{"compound": "TaMoRu4Pt2 intermetallic", "space_group": "I4/mmm", "method": "optPBE-vdW", "K0 [GPa]": 280}
{"compound": "Sn4S3SeTe4", "space_group": "P3m1", "method": "r2SCAN+rVV10", "electronic DOS in a window of about ±0.4 eV centered on the Fermi energy [states/eV per atom]": 0.251, "isotropic shear modulus μ (Hill approximation) [GPa]": 14.94, "modulus of elasticity (Hill average) [GPa]": 38.62, "elastic stiffness c11 [GPa]": 81.48, "elastic stiffness c12 [GPa]": 38.99, "elastic stiffness c13 [GPa]": 14.20}
{"compound": "Ta3W intermetallic", "space_group": "P4/mmm", "method": "PBEsol", "volume per atom [A^3/atom]": 17.1}
{"compound": "FrKCl2", "space_group": "R-3m", "method": "HSE12", "volume per atom [A^3/atom]": 38.4}
{"compound": "Ti3Ru4Cu intermetallic", "space_group": "R-3m", "system": "in the Ti3Ru4Al lattice", "method": "OFR2", "electronic DOS in a window of about ±0.2 eV centered on the Fermi energy [states/eV per atom]": 0.699}
{"compound": "Zn3AsBr3", "space_group": "Pm", "method": "r2SCAN", "volume per atom [A^3/atom]": 27.5}
{"compound": "CsRbTeF6", "space_group": "P3", "system": "(0001) plane strained biaxially by -1%", "method": "PBEsol", "static k value": 9.0}
{"compound": "BaCu2SiSe2Te2", "space_group": "C2", "method": "HSE06", "calculated Eg [eV]": 1.86}